Computed values

Crystal & Symmetry & Theory & Result \\
\hline
Ag2Sn3PbAs6 & P1, #1 & DFT (r2SCAN) & volume 28 Å³ per atom \\
K2PdS2 & Cmc21 & MACE-MPA-0 (machine-learned potential) & volume 26 Å³ per atom \\
CuCo4Ni3 & C2/m & SevenNet-l3i5 (machine-learned potential) & lowest optical phonon frequency at Γ (imaginary shown as negative) 102.0 cm-1 \\
Rb2KNbO4 & I-42m, #121 & AM05 & hole effective mass (harmonic mean over directions) 3.247 m₀ \\
Mg3RuPd2Si3 & P-62m, #189 & PET-OMAD-S (machine-learned potential) & elastic stiffness constant C44 71.54 GPa; Poisson's ratio (Hill) 0.310; polycrystalline longitudinal elastic wave velocity v_l 5.873 km/s; transverse elastic wave velocity in the polycrystal 3.079 km/s; Debye temperature from elastic constants 416.7 K \\
C10O10Re2 & C2/c, #15 & rVV10 & volume 16 Å³ per atom \\
BaAg2SiS3Se & P1 & DFT (r2SCAN) & computed band-gap energy 1.2 eV \\
VTiTaSi3 & Imm2, #44 & rev-vdW-DF2 & volume 16 Å³ per atom \\